Simulation summary

MoWS4 in #187 (+2.4% biaxial strain parallel to (0001), zero out-of-plane strain) was studied in PBE+D3(BJ), where its directional harmonic mean hole mass ⟨1/m_h*⟩⁻¹ equals 0.619 m0, its total energy per atom referenced to zero strain equals 17.09 meV/atom and its avg. in-plane stress (+ = tension) equals 6.481 GPa.